HSEsol predicts that the (11$\bar{2}$0) facet of Ga$_5$N$_2$PAs$_2$ in R3m (5.5 Å film) (remark: doubtful: the cell's symmetry or starting geometry may have kept it from a lower structure) has an electron affinity of 4.37 eV.
PBEsol+U gives the (100) facet of silver zinc phosphate in I$\bar{4}$ (12.8 Å film) (remark: doubtful: it includes the strain energy of another functional's geometry) a surface energy of 0.57 J/m2.
hybrid DFT (HSE06) gives Fe substituting for Mg in MgAuF5 in P-1 (1 in 4) a calculated gap between filled and empty levels of 1.937 eV, a net spin moment of the cell of 4 μB and a largest spin moment on one atom of 4.221 μB.
hybrid DFT (HSE06) predicts that the (100) facet of PtNiSi in P4/nmm (12.4 Å film) has a work function of 4.88 eV.
r²SCAN+D3(BJ)-ATM predicts that Hf substituting for Ti in TiRhZn in P-3m1 (1 in 12) has a substitution energy of 0.06 eV.
DFT (r2SCAN) predicts that a Cu-for-Ge substitution ($\mathrm{Cu_{Ge}}$) in L12 Mn$_3$Ge (1 in 8) has a density of states within about 0.4 eV of the Fermi level of 0.774 states/eV per atom, a spin polarisation near the Fermi level of -42.71 %, a net spin moment of the cell of 77.93 μB and a largest spin moment on one atom of 3.363 μB.
DFT-PBEsol gives MoO3 in P4/nmm (remark: doubtful: two programs disagree under PBEsol) an elastic constant C33 of 111.8 GPa, a Poisson's ratio (Hill average) of 0.238 and a longitudinal speed of sound in a polycrystal of 7.231 km/s.
HSE06+D3 gives a nanosheet of CaFAt in P4/nmm (2 layers) a mean distance to the nearest neighbour of 2.707 Å, a height between the outermost atoms of 15.71 Å and a mean spacing of the layers of 9.647 Å.
DFT (r2SCAN) gives the (110) facet of MgFe$_4$Rh$_5$ in P4/mmm (8.4 Å film) a work function of 4.66 eV.
DFT (r2SCAN) gives MgCe$_2$Cu$_2$ in P4/mbm (remark: doubtful) a volume of 23.3 Å³/atom.
DFT-PBEsol predicts that BaSr$_2$S$_3$ in C2/c has a formation energy of -2.18 eV/atom.
r²SCAN+SOC gives BaLaPd$_2$Sb$_2$ in P$\bar{3}$m1 (remark: doubtful) a density of states within about 0.4 eV of the Fermi level of 0.407 states/eV per atom.